First-principles data

formula & symmetry & functional & cell parameter a [Å] & b [Å] & c-axis length [Å] & mass density [g/cm³] & mean distance to the closest neighbouring atom [Å] & ∠(a, c) of the conventional cell [deg] \\
\hline
NbSn$_2$S$_4$Se$_2$ & C2/m & r²SCAN+D3(BJ) & 13.62 & 3.597 & 8.849 & 4.857 & 2.541 & 103.5 \\